| Crystal | Space group | System | Theory | Remark | Result |
|---|---|---|---|---|---|
| NaLiTaVO$_6$ | R3, No. 146 | biaxially strained by +1.2% in the (11$\bar{2}$0) plane | LDA | - | harmonic average of the effective mass of holes over crystal directions 2.611 m_e; elastic strain energy 2.003 meV/atom; average in-plane stress (σ$_{xx}$ + σ$_{yy}$)/2 (tensile > 0) 2.880 GPa |
| ordered Ge$_{0.5}$Si$_{2.5}$N$_4$ | Pm, No. 6 | biaxially strained by +3% in the (001) plane | GFN1-xTB (tight binding) | - | harmonic average of the effective mass of holes over crystal directions 1.804 m_e; elastic strain energy 20.09 meV/atom; average in-plane stress (σ$_{xx}$ + σ$_{yy}$)/2 (tensile > 0) 9.034 GPa |
| In3AlP4 | Cm | on the lattice of Ga3AlP4 | r²SCAN | - | harmonic average of the effective mass of holes over crystal directions 0.285 m_e |
| ordered SrHf$_{0.5}$Ti$_{0.5}$O$_3$ | Pmm2, No. 25 | - | PBEsol | doubtful | harmonic average of the effective mass of holes over crystal directions 1.442 m_e |